DFT results

| Compound | Symmetry | Functional | Density [g/cm³] | Cohesive energy [eV/atom] |
|---|---|---|---|---|
| LaO(NO3) | Amm2 | r2SCAN | 4.56 | 5.13 |